With r²SCAN, we obtain for the (100) surface of Ta3O2 [P4/mmm] an E_surf of 1.56 J/m2. Calculations on tetragonal ZnGa2SnN4 [I-4, no. 82] with r²SCAN yield a mass density of 6.37 g/cm3, an energy relative to competing phases of 14 meV atom⁻¹ and a cohesive energy per atom of 4.05 eV per atom. Calculations on rhombohedral In4TiO8 [R3, no. 146] with r²SCAN yield an enthalpy of formation of -2.13 eV per atom. Calculations on trigonal MgSb2O6 (magnesium antimonate) [P321, no. 150] with G0W0 with the Bethe-Salpeter equation (from r2SCAN) yield a lowest zero-momentum exciton energy E_X (G0W0/BSE) of 4.54 eV and a theoretical excitonic binding energy entering the optical bandgap of 0.35 eV. Calculations on tetragonal NaPb14GdS16 [I4/mmm, no. 139] with r2SCAN+rVV10 yield an enthalpy of formation of -0.84 eV per atom. With r²SCAN, we obtain for ThMnNi4 [F-43m] an average volume per atom of 14.2 Å³ per atom. With r²SCAN, we obtain for monoclinic Ti2Ir2PtZn [C2/m, no. 12] an average volume per atom of 14.6 Å³ per atom. With r²SCAN, we obtain for monoclinic ZnP2Cl [P21/c, no. 14] a bulk modulus of 22 GPa. Calculations on ScClF2 [Cmcm] with G0W0@r2SCAN, before the exciton yield a theoretical G0W0 band gap without excitonic effects of 7.67 eV. With r²SCAN, we obtain for hexagonal RuIr2Zn9 [P63/mmc, no. 194] a total magnetic moment per atom of 0.00 μ_B/atom. With r²SCAN, we obtain for BiSbO2S [P21] a bulk modulus of 21 GPa. Calculations on AgGaSi3H2Br3 [C2/m] with r²SCAN yield an enthalpy of formation of -0.34 eV per atom.